DFT results

According to TPSS, Rh₇Al [Fm-3m] (remark: doubtful: it includes the strain energy of another functional's geometry) has a ΔEf of -0.27 eV atom⁻¹.

According to PBEsol, BaRh₃Ni₂ [P6/mmm] has a compression modulus of 153 GPa.